formula; symmetry; theory; remark; result
PtS4Se2Ta2; C2/m; HSE06; -; computed SOC-corrected band gap 0.00 eV
Pd5PtSc2; Pbam; r²SCAN; -; "per-atom electron population of the occupied Sc(3d) states 1.7; occupied Sc 3d band center relative to the Fermi level -2.67 eV; per-atom electron population of the occupied Pd(4d) states 9.3; occupied Pd 4d band center relative to the Fermi level -2.77 eV; per-atom electron population of the occupied Pt(5d) states 9.0; occupied Pt 5d band center relative to the Fermi level -3.03 eV"
GaMgPd2; Cmcm; r²SCAN; -; "Pd 4d PDOS at EF (states/eV/Pd atom) 0.24; Ga 4s PDOS at EF (states/eV/Ga atom) 0.091; Ga 4p PDOS at EF (states/eV/Ga atom) 0.48"
Ag5Eu; P6/mmm; r²SCAN; -; "Drude plasma energy ħΩ_p 5.73 eV; root mean square (RMS) electron velocity on the Fermi surface 7.39 ×10⁵ m/s; ρλ 12.6 ×10⁻¹⁶ Ω m²; minimum plasma frequency 4.75 eV; maximum Drude plasma frequency 7.30 eV; ρλ product along the best axis 8.56 ×10⁻¹⁶ Ω m²"
GaGeLaRh2; I4mm; r²SCAN; -; Ge 4p PDOS at EF (states/eV/Ge atom) 0.32
Cl6Co2NaTl; C2/c; r2SCAN+U+rVV10; -; "mean Bader effective charge QB of Na 0.89 e; mean Bader effective charge QB of Tl 0.77 e; mean Bader effective charge QB of Co 1.22 e; mean Bader effective charge QB of Cl -0.69 e"
NbMnGaC; P-3m1; r²SCAN; -; D(EF) 0.40 per eV per atom
AgAu2Ba6Ni; R3; r²SCAN; -; atomic volume 42.9 Å³ per atom
FeNbO6Sr2; P2_1/c; r2SCAN+U shifted to the HSE06 gap; -; "threshold energy for direct absorption of 1 per micrometer 3.62 eV; computed onset–gap separation (E_onset − E_gap) 0.10 eV; threshold energy for direct absorption of 10 per micrometer 4.17 eV; direct optical absorption coefficient α at λ = 589 nm 0.00 per μm; theoretical maximum power conversion efficiency of a 0.5 μm thick solar cell from direct absorption 0.9 %"
Au2Ge2Sr3; C2/m; r²SCAN; -; "shortest Ge–Ge distance 2.55 Å; Au–Ge nearest-neighbor distance 2.64 Å; Sr–Au nearest-neighbor distance 3.17 Å"
BiCa2O6Sb; R3; r²SCAN; -; "absolute value of the nuclear quadrupole coupling constant of antimony 34.2 MHz; highest ν_NQR(Sb) 10.3 MHz"
K2HoWO4(PO4); Ibca; r²SCAN; -; "P–O nearest-neighbor distance 1.53 Å; W–O nearest-neighbor distance 1.77 Å; Ho–O nearest-neighbor distance 2.26 Å; K–O nearest-neighbor distance 2.68 Å"
B2 TbTl; -; r²SCAN; -; D(EF) 0.68 per eV per atom
LiRbS3Ti; C2/c; r2SCAN shifted to the HSE06 gap; -; "refractive index extrapolated to infinite wavelength 2.36; high-frequency dielectric constant 5.59; index of refraction at 589 nm 2.80; birefringence Δn at long wavelengths 0.233; birefringence Δn at 589 nm 0.689; threshold energy for direct absorption of 1 per micrometer 2.14 eV"
Nd3Pd5Sn5; C2/m; r²SCAN; -; atomic volume 21.8 Å³ per atom
BS3Y; P2_1/c; r²SCAN; -; "second-order elastic constant C44 40.1 GPa; second-order elastic constant C55 39.7 GPa; second-order elastic constant C66 38.0 GPa; second-order elastic constant C15 -8.3 GPa; second-order elastic constant C25 2.9 GPa; second-order elastic constant C35 -7.2 GPa"
AgGa4; Cmcm; r²SCAN; -; "mean Bader effective charge QB of Ag -0.30 e; mean Bader effective charge QB of Ga 0.08 e"
CrTh3N6; Cmc21; r²SCAN; -; "mean Bader effective charge QB of Cr 1.79 e; mean Bader effective charge QB of Th 2.50 e; mean Bader effective charge QB of N -1.55 e"
HoRbS2; R-3m; HSE06; 4f levels left out; computed smallest direct gap 3.97 eV
FrO8RhS2; P-1; r2SCAN + spin-orbit coupling; -; "valence-band spin-splitting energy 0.00 meV; k-linear spin-splitting coefficient of the valence band 0.00 eV Å; spin-splitting energy ΔE (CB) 0.00 meV; linear spin-splitting coefficient of the conduction band 0.00 eV Å"
Al2HfNi4Ti; P-6m2; r²SCAN; -; "Drude plasma energy ħΩ_p 4.17 eV; root mean square (RMS) electron velocity on the Fermi surface 3.70 ×10⁵ m/s; ρλ 11.1 ×10⁻¹⁶ Ω m²; minimum plasma frequency 3.43 eV; maximum Drude plasma frequency 4.49 eV; ρλ product along the best axis 9.66 ×10⁻¹⁶ Ω m²"
Co4Pd9Ti11; Cmmm; r²SCAN; -; "cobalt electric field gradient (Vzz) 4.52 ×10²¹ V/m²; η of the EFG at Co 0.52; absolute value of the nuclear quadrupole coupling constant of cobalt 45.9 MHz; highest ν_NQR(Co) 9.57 MHz"
Mg2MnO3; Immm; r2SCAN+U; -; "mean Bader effective charge QB of Mg 1.75 e; mean Bader effective charge QB of Mn 1.47 e; mean Bader effective charge QB of O -1.65 e"
AgLaSeTe; R-3m; r2SCAN+rVV10; -; splitting of the top two valence bands 0.00 eV
BaScZn4; P6/mmm; r²SCAN; -; bulk modulus B 54 GPa
Ir2La3Zn3; Cmcm; r²SCAN; -; "spectral reflectance R(λ) at 450 nm 52 %; spectral reflectance R(λ) at 550 nm 53 %; spectral reflectance R(λ) at 633 nm 53 %; spectral reflectance R(λ) at 650 nm 53 %"
Ba4BiTe3; Pm-3m; r2SCAN+rVV10; -; "imaginary dielectric function ε2 (interband only) at 3 eV 3.6; imaginary dielectric function ε2 (interband only) at 5 eV 7.2"
Bi2CaIrO8; Cmmm; r²SCAN; -; "mean Bader effective charge QB of Ca 1.62 e; mean Bader effective charge QB of Bi 2.35 e; mean Bader effective charge QB of Ir 2.18 e; mean Bader effective charge QB of O -1.06 e"
C12H12ClNO3; P-1; HSE06; -; "computed smallest direct gap 3.51 eV; computed SOC-corrected band gap 3.51 eV"
Mg4Sr5; C2/m; r²SCAN; -; second-order elastic constant C46 0.6 GPa
NaNdO8Se2; I-4m2; r2SCAN shifted to the HSE06 gap; -; "refractive index extrapolated to infinite wavelength 1.72; high-frequency dielectric constant 2.97; index of refraction at 589 nm 1.74; birefringence Δn at long wavelengths 0.079; birefringence Δn at 589 nm 0.082; Abbe's number 54"
AlO6TiV2; R3; r2SCAN+U; -; second-order elastic constant C15 14.7 GPa